According to r²SCAN+SOC, CB electrons in KAs4O6Br (P6/mmm) has a Seebeck coefficient at 900 K (doping 1e+18 per cm³) of -759 μV/K, a Seebeck coefficient at 900 K (doping 1e+19 per cm³) of -561 μV/K, a Seebeck coefficient at 900 K (doping 1e+20 per cm³) of -364 μV/K and a Seebeck coefficient at 900 K (doping 1e+21 per cm³) of -176 μV/K.